{"formula": "the gas-phase oxidative addition Rh(hfac)(CO) + N2H4 → Rh(hfac)(NH2)2(CO)", "case": "hfac: hexafluoroacetylacetonate", "xc": "ωB97M-V//ωB97X-D3(BJ)", "remark": "this method missed its lab check on transition metals' reaction enthalpies", "reaction enthalpy ΔHr (298 K) [kJ mol⁻¹]": -111.5, "ΔG_rxn (100 °C, 1 bar) [kJ mol⁻¹]": -47.7, "ΔG_rxn (200 °C, 1 bar) [kJ mol⁻¹]": -30.7, "ΔG_rxn (300 °C, 1 bar) [kJ mol⁻¹]": -14.1, "ΔG_rxn (400 °C, 1 bar) [kJ mol⁻¹]": 2.3}
{"formula": "gas-phase abstraction Ti(N(CH3)2)2Cl2 + H → Ti(N(CH3)2)2Cl + HCl", "xc": "ωB97M-V//ωB97X-D3(BJ)", "remark": "this method missed its lab check on transition metals' reaction enthalpies", "reaction enthalpy ΔHr (298 K) [kJ mol⁻¹]": -10.2, "ΔG_rxn (100 °C, 1 bar) [kJ mol⁻¹]": -27.9, "ΔG_rxn (200 °C, 1 bar) [kJ mol⁻¹]": -32.2, "ΔG_rxn (300 °C, 1 bar) [kJ mol⁻¹]": -36.1, "ΔG_rxn (400 °C, 1 bar) [kJ mol⁻¹]": -39.8}